TiTa4Fe6Sb5 (titanium tantalum iron antimonide) [P1] was studied in r2SCAN, where its volume equals 16.5 Å³/atom.